Calculated properties

| Formula | Space group | System | Functional | Remark | Result |
|---|---|---|---|---|---|
| tetragonal Mg$_{6}$SnAl | P4/mmm, #123 | lattice parameters set to Mg$_{6}$GaAl values | r2SCAN | - | K$_{0}$ 60 GPa |
| orthorhombic BaCaAl$_{4}$Se$_{4}$Te$_{4}$ | C222, #21 | +1.5% uniaxial deformation along [010], cell otherwise fixed | HSEsol | - | computed minimum direct energy gap 3.252 eV |
| MnRu2PtNi4 | P4/mmm | - | r2SCAN | doubtful | m$_{L}$ (most magnetic element) 0.022 μB |
| trigonal LiGaSTe | P3m1, #156 | - | HSE06+D3(BJ) | - | computed energy gap 0.00 eV |
| monoclinic La$_{4}$CoBi$_{2}$ | P2$_{1}$/m, #11 | - | PBEsol | - | E$_{form}$ -0.63 eV/atom |
| trigonal Sn$_{2}$PtS$_{3}$Se$_{3}$ | P3m1, #156 | - | HSE06+D3 | - | volume 23.2 Å³ per atom |
| orthorhombic TiBr$_{2}$Cl | Amm2, #38 | - | HSE06+D3 | - | lattice constant a 5.879 Å; lattice constant b 11.44 Å; lattice parameter c 6.753 Å; density 3.556 g/cm3; mean distance to the closest neighbouring atom 2.465 Å; min. Br–1NN distance 2.503 Å |
| monoclinic Y$_{2}$Ag$_{2}$Ga$_{3}$ | C2/m, #12 | - | r2SCAN | - | density 7.110 g/cm3; mean distance to the closest neighbouring atom 2.724 Å; lattice constant a 10.65 Å; lattice constant b 4.390 Å; lattice parameter c 6.627 Å; lattice angle β of the conventional cell 114.6 degrees |